When Al3P2As (C2/c) is calculated with HSE06, the electronic density of states near the Fermi level (within about 0.4 eV) is 0.264 states/eV per atom.
When unstrained CdS (wurtzite, P63mc) is measured, the band gap is 2.42 eV (at Γ) and the hole mass is 0.8 m_e. When greenockite (CdS) (+1% uniaxial strain parallel to [11̄00]) is calculated with HSE06, the computed minimum direct band gap is 2.172 eV, the directionally averaged hole effective mass (harmonic mean) is 0.498 m₀, the energy difference ΔE with respect to the unstrained lattice is 0.336 meV per atom and the uniaxial tensile stress (negative in compression) is 0.527 GPa.
When CaTcF₆ (Fm3̄m) is calculated with GAM (remark: doubtful: the average over energy may be far from the value at the Fermi level itself, and can even change the other way), the electronic density of states near the Fermi level (within about 0.2 eV) is 1.948 states/eV per atom.
When InAlTe2 (I4/mcm) (started as I4/mcm) is calculated with LDA, the enthalpy of formation is -0.3 eV/atom.